First-principles data

- monoclinic InGaZnO$_4$ (space group P2/m), Ag-for-Ga substitution (Ag$_\text{Ga}$), with its cations ordered, in its lowest form at each charge: DD-r2SCAN (remark: the supercell may bias an open shell's anisotropy; not checked against measurements) P$_{min}$ (q = +1, E$_F$ at VBM), lowest principal value of the elastic dipole tensor P$_{ij}$ (P > 0 for expansion) 7.5 eV, intermediate principal component of the defect elastic dipole in charge state +1, Fermi energy at the valence-band maximum, positive for a defect that expands the host 11.9 eV, maximum eigenvalue of the elastic dipole tensor P$_{ij}$ for q = +1 and E$_F$ = E$_{VBM}$ (positive = expansive) 13.1 eV
- alpha-Al$_2$O$_3$ (space group R$\bar{3}$c), In at an interstitial site (In$_\text{i}$), in the lowest form on its migration path: DFT (PBEsol) (remark: not checked against measurements) P$_{min}$ (q = +3, E$_F$ at VBM), lowest principal value of the elastic dipole tensor P$_{ij}$ (P > 0 for expansion) 19.7 eV, intermediate principal component of the defect elastic dipole in charge state +3, Fermi energy at the valence-band maximum, positive for a defect that expands the host 24.7 eV, maximum eigenvalue of the elastic dipole tensor P$_{ij}$ for q = +3 and E$_F$ = E$_{VBM}$ (positive = expansive) 57.2 eV
- C (space group Fd-3m), Ge on C's site next to O on C's site, in its lowest form at each charge: r2SCAN meta-GGA P$_{min}$ (q = -1, E$_F$ at VBM), lowest principal value of the elastic dipole tensor P$_{ij}$ (P > 0 for expansion) 6.5 eV, intermediate principal component of the defect elastic dipole in charge state -1, Fermi energy at the valence-band maximum, positive for a defect that expands the host 47.7 eV, maximum eigenvalue of the elastic dipole tensor P$_{ij}$ for q = -1 and E$_F$ = E$_{VBM}$ (positive = expansive) 66.6 eV
- cuprite Cu$_2$O, Zn-for-Cu substitution (Zn$_\text{Cu}$), in its lowest form at each charge: r2SCAN meta-GGA (remark: the supercell may bias an open shell's anisotropy; not checked against measurements) algebraically smallest eigenvalue of P$_{ij}$, the elastic dipole tensor, in the 0 charge state (positive if the crystal expands) 0.6 eV, median of the three elastic dipole tensor eigenvalues for the defect with charge 0 (positive when the crystal tends to expand) 1.3 eV, maximum eigenvalue of the elastic dipole tensor P$_{ij}$ for q = 0 (positive = expansive) 2.4 eV
- beta-Si3N4 (space group P63/m), C on N's site next to P on Si's site, in its lowest form at each charge: HSE06 hybrid DFT (remark: the supercell may bias an open shell's anisotropy; not checked against measurements) P$_{min}$ (q = +1, E$_F$ at VBM), lowest principal value of the elastic dipole tensor P$_{ij}$ (P > 0 for expansion) -6.2 eV, intermediate principal component of the defect elastic dipole in charge state +1, Fermi energy at the valence-band maximum, positive for a defect that expands the host 3.7 eV, maximum eigenvalue of the elastic dipole tensor P$_{ij}$ for q = +1 and E$_F$ = E$_{VBM}$ (positive = expansive) 5.8 eV
- c-In$_2$O$_3$, Ni-for-In substitution (Ni$_\text{In}$), in its lowest form at each charge: HSE06 hybrid DFT (remark: the supercell may bias an open shell's anisotropy; not checked against measurements) algebraically smallest eigenvalue of P$_{ij}$, the elastic dipole tensor, in the 0 charge state (positive if the crystal expands) -13.8 eV, median of the three elastic dipole tensor eigenvalues for the defect with charge 0 (positive when the crystal tends to expand) -9.7 eV, maximum eigenvalue of the elastic dipole tensor P$_{ij}$ for q = 0 (positive = expansive) -7.4 eV
- zinc-blende Si$_{0.5}$Ge$_{0.5}$, germanium–silicon divacancy (Va$_\text{Ge}$–Va$_\text{Si}$), an ordered alloy, in its lowest form at each charge: HSE06 hybrid DFT (remark: the spin is unsure; not checked against measurements) P$_{min}$ (q = -3, E$_F$ at VBM), lowest principal value of the elastic dipole tensor P$_{ij}$ (P > 0 for expansion) -27.3 eV, intermediate principal component of the defect elastic dipole in charge state -3, Fermi energy at the valence-band maximum, positive for a defect that expands the host -15.7 eV, maximum eigenvalue of the elastic dipole tensor P$_{ij}$ for q = -3 and E$_F$ = E$_{VBM}$ (positive = expansive) -13.0 eV
- Rh (space group Fm-3m), Mg on Rh's site next to a vacancy of Rh, in the lowest form on its migration path: RPBE (remark: the same calculation in PBEsol missed its lab check) P$_{min}$, lowest principal value of the elastic dipole tensor P$_{ij}$ (P > 0 for expansion) -4.8 eV, median of the three elastic dipole tensor eigenvalues (positive when the crystal tends to expand) -3.4 eV, largest principal value of the elastic dipole tensor (positive for lattice expansion) -1.7 eV
- beta-SiC, Be-for-Si substitution (Be$_\text{Si}$), in its lowest form at each charge: r2SCAN meta-GGA (remark: not checked against measurements) P$_{min}$ (q = -1, E$_F$ at VBM), lowest principal value of the elastic dipole tensor P$_{ij}$ (P > 0 for expansion) -1.5 eV, intermediate principal component of the defect elastic dipole in charge state -1, Fermi energy at the valence-band maximum, positive for a defect that expands the host 0.6 eV, maximum eigenvalue of the elastic dipole tensor P$_{ij}$ for q = -1 and E$_F$ = E$_{VBM}$ (positive = expansive) 0.6 eV
- rutile SnO$_2$ (space group P4$_2$/mnm), N–N complex (N$_\text{O}$–N$_\text{O}$), in its lowest form at each charge: HSE06 hybrid DFT (remark: the supercell may bias an open shell's anisotropy; not checked against measurements) P$_{min}$ (q = -1, E$_F$ at VBM), lowest principal value of the elastic dipole tensor P$_{ij}$ (P > 0 for expansion) 6.8 eV, intermediate principal component of the defect elastic dipole in charge state -1, Fermi energy at the valence-band maximum, positive for a defect that expands the host 8.4 eV, maximum eigenvalue of the elastic dipole tensor P$_{ij}$ for q = -1 and E$_F$ = E$_{VBM}$ (positive = expansive) 9.1 eV
- Mo (space group Im-3m), Pd on Mo's site next to a vacancy of Mo, in the lowest form on its migration path: DFT (PBEsol) (remark: this method missed its lab check) P$_{min}$, lowest principal value of the elastic dipole tensor P$_{ij}$ (P > 0 for expansion) -14.3 eV, median of the three elastic dipole tensor eigenvalues (positive when the crystal tends to expand) -11.3 eV, largest principal value of the elastic dipole tensor (positive for lattice expansion) -11.3 eV
- wurtzite AlN, Zr–vacancy complex (Zr$_\text{Al}$–Va$_\text{Al}$), in the lowest form on its migration path: DFT (PBEsol) (remark: a rival form or path lies close; not checked against measurements) P$_{min}$ (q = -2, E$_F$ at VBM), lowest principal value of the elastic dipole tensor P$_{ij}$ (P > 0 for expansion) -12.8 eV, intermediate principal component of the defect elastic dipole in charge state -2, Fermi energy at the valence-band maximum, positive for a defect that expands the host 25.7 eV, maximum eigenvalue of the elastic dipole tensor P$_{ij}$ for q = -2 and E$_F$ = E$_{VBM}$ (positive = expansive) 28.3 eV
- CaF2 (space group Fm-3m), vacancy of Ca next to interstitial H, in its lowest form at each charge: DD-r2SCAN (remark: not checked against measurements) P$_{min}$ (q = -1, E$_F$ at VBM), lowest principal value of the elastic dipole tensor P$_{ij}$ (P > 0 for expansion) 3.4 eV, intermediate principal component of the defect elastic dipole in charge state -1, Fermi energy at the valence-band maximum, positive for a defect that expands the host 6.3 eV, maximum eigenvalue of the elastic dipole tensor P$_{ij}$ for q = -1 and E$_F$ = E$_{VBM}$ (positive = expansive) 6.8 eV
- o-HfO$_2$ (space group Pca2$_1$), Pd at an interstitial site (Pd$_\text{i}$), in the lowest form on its migration path: r2SCAN meta-GGA (remark: not checked against measurements) algebraically smallest eigenvalue of P$_{ij}$, the elastic dipole tensor, in the 0 charge state (positive if the crystal expands) 12.3 eV, median of the three elastic dipole tensor eigenvalues for the defect with charge 0 (positive when the crystal tends to expand) 21.2 eV, maximum eigenvalue of the elastic dipole tensor P$_{ij}$ for q = 0 (positive = expansive) 30.5 eV
- C54 TiSi$_2$ (space group Fddd), O at an interstitial site (O$_\text{i}$), in the lowest form on its migration path: RPBE (remark: a rival form or path lies close; not checked against measurements) P$_{min}$, lowest principal value of the elastic dipole tensor P$_{ij}$ (P > 0 for expansion) 2.2 eV, median of the three elastic dipole tensor eigenvalues (positive when the crystal tends to expand) 8.8 eV, largest principal value of the elastic dipole tensor (positive for lattice expansion) 14.9 eV
- wurtzite GaN (space group P6$_3$mc), Mn-for-Ga substitution (Mn$_\text{Ga}$), in its lowest form at each charge: r2SCAN meta-GGA (remark: not checked against measurements) P$_{min}$ (q = +1, E$_F$ at VBM), lowest principal value of the elastic dipole tensor P$_{ij}$ (P > 0 for expansion) -4.6 eV, intermediate principal component of the defect elastic dipole in charge state +1, Fermi energy at the valence-band maximum, positive for a defect that expands the host -0.9 eV, maximum eigenvalue of the elastic dipole tensor P$_{ij}$ for q = +1 and E$_F$ = E$_{VBM}$ (positive = expansive) 5.1 eV
- low quartz (SiO$_2$), C at an interstitial site (C$_\text{i}$), in its lowest form at each charge: DD-r2SCAN (remark: the supercell may bias an open shell's anisotropy; not checked against measurements) P$_{min}$ (q = -1, E$_F$ at VBM), lowest principal value of the elastic dipole tensor P$_{ij}$ (P > 0 for expansion) -6.6 eV, intermediate principal component of the defect elastic dipole in charge state -1, Fermi energy at the valence-band maximum, positive for a defect that expands the host 2.9 eV, maximum eigenvalue of the elastic dipole tensor P$_{ij}$ for q = -1 and E$_F$ = E$_{VBM}$ (positive = expansive) 7.9 eV
- β-Ga$_2$O$_3$, Ge–vacancy complex (Ge$_\text{Ga}$–Va$_\text{O}$), in its lowest form at each charge: DD-r2SCAN (remark: not checked against measurements) P$_{min}$ (q = +1, E$_F$ at VBM), lowest principal value of the elastic dipole tensor P$_{ij}$ (P > 0 for expansion) -12.0 eV, intermediate principal component of the defect elastic dipole in charge state +1, Fermi energy at the valence-band maximum, positive for a defect that expands the host -3.4 eV, maximum eigenvalue of the elastic dipole tensor P$_{ij}$ for q = +1 and E$_F$ = E$_{VBM}$ (positive = expansive) 1.5 eV
- theta-CuAl2 (space group I4/mcm), Mg on Cu's site: r2SCAN meta-GGA (remark: not checked against measurements) P$_{min}$, lowest principal value of the elastic dipole tensor P$_{ij}$ (P > 0 for expansion) 8.3 eV, median of the three elastic dipole tensor eigenvalues (positive when the crystal tends to expand) 8.3 eV, largest principal value of the elastic dipole tensor (positive for lattice expansion) 9.6 eV
- cubic Al (space group Fm$\bar{3}$m), Mn-vacancy complex (Mn$_\text{Al}$–Va$_\text{Al}$), in the lowest form on its migration path: r2SCAN meta-GGA (remark: a rival form or path lies close; the same calculation in PBEsol missed its lab check) P$_{min}$, lowest principal value of the elastic dipole tensor P$_{ij}$ (P > 0 for expansion) -4.7 eV, median of the three elastic dipole tensor eigenvalues (positive when the crystal tends to expand) -4.6 eV, largest principal value of the elastic dipole tensor (positive for lattice expansion) -4.6 eV
- monoclinic ZrO$_2$, H at an interstitial site (H$_\text{i}$), in its lowest form at each charge: HSE06 hybrid DFT (remark: not checked against measurements) P$_{min}$ (q = +1, E$_F$ at VBM), lowest principal value of the elastic dipole tensor P$_{ij}$ (P > 0 for expansion) -1.5 eV, intermediate principal component of the defect elastic dipole in charge state +1, Fermi energy at the valence-band maximum, positive for a defect that expands the host 1.6 eV, maximum eigenvalue of the elastic dipole tensor P$_{ij}$ for q = +1 and E$_F$ = E$_{VBM}$ (positive = expansive) 5.4 eV
- HfZrO4 (space group Pc), W on Hf's site, an ordered alloy, in its lowest form at each charge: HSE06 hybrid DFT (remark: not checked against measurements) P$_{min}$ (q = +2, E$_F$ at VBM), lowest principal value of the elastic dipole tensor P$_{ij}$ (P > 0 for expansion) -10.6 eV, intermediate principal component of the defect elastic dipole in charge state +2, Fermi energy at the valence-band maximum, positive for a defect that expands the host -7.2 eV, maximum eigenvalue of the elastic dipole tensor P$_{ij}$ for q = +2 and E$_F$ = E$_{VBM}$ (positive = expansive) 1.2 eV
- rutile GeO$_2$ (space group P4$_2$/mnm), As–vacancy complex (As$_\text{Ge}$–Va$_\text{Ge}$), in its lowest form at each charge: HSE06 hybrid DFT (remark: not checked against measurements) P$_{min}$ (q = -3, E$_F$ at VBM), lowest principal value of the elastic dipole tensor P$_{ij}$ (P > 0 for expansion) 4.1 eV, intermediate principal component of the defect elastic dipole in charge state -3, Fermi energy at the valence-band maximum, positive for a defect that expands the host 8.5 eV, maximum eigenvalue of the elastic dipole tensor P$_{ij}$ for q = -3 and E$_F$ = E$_{VBM}$ (positive = expansive) 13.3 eV
- B1 MgO, Li–vacancy complex (Li$_\text{Mg}$–Va$_\text{O}$), in its lowest form at each charge: DD-r2SCAN (remark: not checked against measurements) P$_{min}$ (q = +1, E$_F$ at VBM), lowest principal value of the elastic dipole tensor P$_{ij}$ (P > 0 for expansion) 1.3 eV, intermediate principal component of the defect elastic dipole in charge state +1, Fermi energy at the valence-band maximum, positive for a defect that expands the host 3.7 eV, maximum eigenvalue of the elastic dipole tensor P$_{ij}$ for q = +1 and E$_F$ = E$_{VBM}$ (positive = expansive) 3.7 eV